Calculated properties

With r2SCAN, we obtain for Y2ScRhGa3Ge2 (Amm2) a ρλ along the worst axis of 38.2 ×10⁻¹⁶ Ω m².
With r2SCAN+U, we obtain for monoclinic NiAu2AlO6 (C2/c) an average on-site plus induced spin moment μ_s per Ni of 1 μB.
With r2SCAN, we obtain for tetragonal Ba2Pd4AgGa3 (P-4m2) a L* value of 80, an a* coordinate in CIELAB color space of -2, a b* value of 13 and a CIELAB chroma C* of 13.
Calculations on monoclinic HfTaNb4 (C2/m) with r2SCAN yield an average volume per atom of 18.6 Å3/atom.
Calculations on trigonal TlNiRuCl6 (P312) with r2SCAN+U+rVV10 yield a CBM effective mass of 5.10 mₑ.
With r2SCAN, we obtain for Gd6SeO12 (R-3) an average on-site plus induced spin moment μ_s per Gd of 7 μB.
Calculations on Ba4PdIn3 (Pmm2) with r2SCAN yield a ρλ along the worst axis of 54.8 ×10⁻¹⁶ Ω m² and a charge-current spin polarization P_j of -14 %.
Calculations on rhombohedral Y2NiRu3 (R-3m) with HSE06 yield a calculated band-gap energy of 0.00 eV.
With r2SCAN, we obtain for monoclinic FeGa2Se2S2 (C2) a single-crystal elastic constant C11 of 95.1 GPa, a single-crystal elastic constant C12 of 37.4 GPa, a single-crystal elastic constant C13 of 12.3 GPa, a single-crystal elastic constant C22 of 64.8 GPa, a single-crystal elastic constant C23 of 34.4 GPa and a single-crystal elastic constant C33 of 77.7 GPa.
With GW (G0W0@r2SCAN), we obtain for rhombohedral BiAlO3 (R3m) a calculated E_g (direct) of 4.55 eV, a QP renormalization factor Z_VBM of 0.76, a renormalisation factor Z at the conduction-band minimum of 0.83, a calculated SOC-corrected band gap of 3.91 eV and a calculated E_g^dir (with SOC) of 4.18 eV.
With r2SCAN, we obtain for Pd2AsO6 (P42/mnm) an average Bader volume per Pd atom of 11.2 Å3, an average Bader volume per As atom of 6.6 Å3 and an average Bader volume per O atom of 10.8 Å3.
With r2SCAN+rVV10, we obtain for orthorhombic K2Pa2S5 (Cmce) a saturation magnetisation μ_0M_s of 0.11 T.